DFT results

Compound  Space group  System  Theory  Remark  Result
wurtzite GaN  P63mc  Sb on N's site, net spin 1 μB at charge +3 and 2 μB at charge +2  HSE06  the spin is unsure  mass-weighted displacement ΔQ between the charge states (+3/+2) 6.82 amu^½ Å; largest displacement of an atom between the charge states (+3/+2) 0.61 Å
bare Pt(111)  -  one impact of a neutral 14.3 eV Xe atom, incident at 45° from the normal, on a line that passes 0.88 Å from Pt at the top and 1.29 Å from Pt at the top, slab at 0 K, at the moment of the greatest force on the projectile  r2SCAN  not checked against measurements; one trajectory, not a mean  potential energy (relative to the slab at rest and the projectile far away) 6.91 eV
aqueous oxidation of the Si-H bond of SiH-H on an edge of a ten-atom cage cut from silicon and capped with H, as on a (100) face (a cluster model of silicon) by peracetic acid  -  reactants plus 3 explicit H2O, etchant conc. 1 M, multistep oxidative route  ωB97M-V/SMD//B3LYP-D4  this method missed its lab check  electronic energy of the reactant complex relative to the separated reactants -33.8 kJ/mol; electronic energy of the first transition state relative to the separated reactants (Si-O forms and 2 H transfers) 36.8 kJ/mol; electronic energy of the intermediate relative to the separated reactants (adduct) 34.6 kJ/mol; electronic energy of the second transition state relative to the separated reactants (H-O forms, Si-H breaks, O-O breaks and H transfer) 78.7 kJ/mol; electronic energy of the product complex relative to the separated reactants -459.5 kJ/mol
the gas-phase dissociative ionization e⁻ + Se(OH)(OEt) → Se(OEt)⁺ + OH + 2 e⁻  -  -  PBE0-D3(BJ)//ωB97X-D3(BJ)  not checked against measurements  thermochemical threshold energy at 0 K 11.28 eV
a free-standing (101) film of 6 cation layers cut from rutile (P42/mnm) TiO2  -  2×1 cell, with 5 HF taken up on each face per 50 Å² cell  one-shot HSE06 on r2SCAN+rVV10 orbitals and geometries  not checked against measurements; some molecules are loosely bound and turn easily; sensitive to the arrangement of H; the k-mesh can miss a band edge  ionisation energy (mean of both faces) 8.39 eV
one Cu atom on free-standing monolayer 1H-MoS2 with a 21.8° tilt boundary of pentagons and heptagons, with S-S bonds  -  -  r2SCAN+rVV10  not checked against measurements; leaving the opening costs more  barrier to pass through the sheet from where it lands 0.31 eV
polar orthorhombic (Pca2_1) ZrO2, Sc on 6.25% of cation sites, compensating O vacancies on 1.56% of O sites, uncompensated O vacancies on 1.56% of O sites  -  cell relaxed to zero stress, single Zr30Sc2O62 SQS, all units switched together via the tetragonal structure  HSE06 on r2SCAN+rVV10 geometries  not checked against measurements  switching barrier 36.1 meV per formula unit
3C-SiC  F-43m  Ca on C's site  r2SCAN  -  distance from the Ca atom to its nearest neighbour, Si (charge +4) 2.43 Å; displacement of the Ca atom from the lattice site (charge +4) 0.91 Å; distance from the Ca atom to its nearest neighbour, Si (charge +3) 2.44 Å; displacement of the Ca atom from the lattice site (charge +3) 0.96 Å; distance from the Ca atom to its nearest neighbour, Si (charge +2) 2.45 Å; displacement of the Ca atom from the lattice site (charge +2) 0.98 Å
non-crystalline Si3N4 with 4.3 surface NH2 and 4.3 surface NH per square nanometer  -  reaction N-H* + Hf(NMe2)4 → N-Hf(NMe2)3* + HNMe2 (Hf(NMe2)4 = tetrakis(dimethylamido)hafnium) at a full inhibitor layer of CF3COOH (bound by CF3COOH + NH2* → C2O2F3* + NH3; 3.4 per nm²), surface cell area 1.16 nm²  rev-vdW-DF2//r2SCAN+rVV10  not checked against measurements; its edge-sharing tetrahedra may be unusually reactive; one patch of a glass that a learned potential made; the slab has a lower form  transition-state energy (relative to the separated reactants) 0.92 eV; activation barrier (from the adsorbed state) 1.54 eV; shift of the transition-state energy by the inhibitor (inhibited less uninhibited surface, each at its best site) 1.55 eV; reaction energy (from the separated reactants to the adsorbed products) 0.92 eV; reaction energy (from the separated reactants to the separated products) -0.11 eV
YRh3  P63/mmc  relaxed using the r2SCAN functional  r2SCAN + Boltzmann transport with a constant mean free path  not checked against measurements  transverse orbital magnetoresistance Δρ/ρ (averaged over three axes, with field times mean free path at 100 T nm) 3.7 %; transverse orbital magnetoresistance Δρ/ρ (averaged over three axes, with field times mean free path at 1000 T nm) 66 %; longitudinal orbital magnetoresistance Δρ/ρ (averaged over three axes, with field times mean free path at 100 T nm) 1.5 %; longitudinal orbital magnetoresistance Δρ/ρ (averaged over three axes, with field times mean free path at 1000 T nm) 16 %
clean Ru(0001)  -  ordered monolayer of the thiol C11H25NS (R-SH → RS* + ½ H2, R = 11-aminoundecyl)  optB88-vdW on rev-vdW-DF2 geometries  not checked against measurements; a small difference, which magnifies errors  reaction energy per added molecule (on going from 3.97 to 4.54 per nm², negative if favourable) -3.5 eV; reaction energy per added molecule (on going from 4.54 to 5.29 per nm², negative if favourable) -2.8 eV
fcc Ir Σ9 (221)[1-10] symmetrical tilt grain boundary with C impurity  -  areal solute density 1/0.89 nm⁻²  PBEsol  the same calculation in r2SCAN missed its lab check  segregation energy from an interstitial site in bulk Ir (negative if bound) (most stable site) -1.71 eV